{"compound": "CoFe6MnNi2Pd2", "space_group": "No. 6", "system": "superlattice, 2/2 stacking", "method": "r2SCAN", "average DOS within approximately ±0.4 eV of the Fermi level [states/eV per atom]": 0.727, "DOS spin polarization near EF [%]": -61.48, "largest atomic spin magnetic moment [Bohr magnetons]": 3.340}
{"compound": "PdPtZr6", "space_group": "No. 200", "method": "r2SCAN", "average DOS within approximately ±0.4 eV of the Fermi level [states/eV per atom]": 1.057}
{"compound": "Ti2TaNb", "space_group": "P21/m", "system": "2 + 2 superlattice", "method": "r²SCAN+SOC", "average DOS within approximately ±0.4 eV of the Fermi level [states/eV per atom]": 1.355}
{"compound": "GeMn2Pd4Si", "space_group": "No. 12", "system": "superlattice, 2/2 stacking", "method": "r2SCAN", "average DOS within approximately ±0.4 eV of the Fermi level [states/eV per atom]": 0.328, "DOS spin polarization near EF [%]": -7.10, "largest atomic spin magnetic moment [Bohr magnetons]": 4.075}
{"compound": "HfPtNi4", "space_group": "F-43m", "method": "SCAN+rVV10", "average DOS within approximately ±0.4 eV of the Fermi level [states/eV per atom]": 0.925}
{"compound": "TiW2N", "space_group": "P4/nmm", "method": "HSE06", "remark": "doubtful: the cell isn't fully relaxed", "average DOS within approximately ±0.4 eV of the Fermi level [states/eV per atom]": 0.466}
{"compound": "ordered Mo0.5W0.5Ni3", "space_group": "No. 123", "system": "superlattice, 1/1 stacking", "method": "OFR2", "average DOS within approximately ±0.4 eV of the Fermi level [states/eV per atom]": 1.528}
{"compound": "Ti2C (dititanium carbide)", "space_group": "No. 164", "method": "optB88-vdW", "average DOS within approximately ±0.4 eV of the Fermi level [states/eV per atom]": 0.894}
{"compound": "Br3Cl3HfTi", "space_group": "No. 157", "system": "superlattice, 3/3 stacking", "method": "r²SCAN+D3(BJ)", "average DOS within approximately ±0.4 eV of the Fermi level [states/eV per atom]": 0.415}
{"compound": "AuIn4Sb", "space_group": "No. 166", "method": "HSE06", "average DOS within approximately ±0.4 eV of the Fermi level [states/eV per atom]": 0.366}
{"compound": "PdPtZn2O4", "space_group": "R-3m", "system": "1 + 1 superlattice", "method": "LDA", "average DOS within approximately ±0.4 eV of the Fermi level [states/eV per atom]": 0.617}
{"compound": "BaMgNSrZn", "space_group": "No. 47", "system": "superlattice, 1/1 stacking", "method": "r2SCAN", "average DOS within approximately ±0.4 eV of the Fermi level [states/eV per atom]": 0.634}
{"compound": "MoPtSi", "space_group": "No. 62", "method": "r²SCAN+SOC", "average DOS within approximately ±0.4 eV of the Fermi level [states/eV per atom]": 0.578}
{"compound": "In4HgSeTe2", "space_group": "P2/m", "method": "BEEF-vdW", "average DOS within approximately ±0.4 eV of the Fermi level [states/eV per atom]": 0.386}
{"compound": "Co2NiCuAl2In2", "space_group": "Pmm2", "system": "1 + 1 superlattice", "method": "PBEsol", "average DOS within approximately ±0.4 eV of the Fermi level [states/eV per atom]": 0.524, "DOS spin polarization near EF [%]": -2.36, "largest atomic spin magnetic moment [Bohr magnetons]": 0.268}
{"compound": "CoNiAu2Cu2In2", "space_group": "P-4m2", "system": "1 + 1 superlattice", "method": "LDA", "remark": "not the ground state", "average DOS within approximately ±0.4 eV of the Fermi level [states/eV per atom]": 0.601, "DOS spin polarization near EF [%]": -26.20, "largest atomic spin magnetic moment [Bohr magnetons]": 0.849}